Simulation summary

With HSE06, we obtain for the random-alloy phase of CuFe0.75B0.25S2 (space group I-42d, No. 122) a computed E_g of 1.54 eV.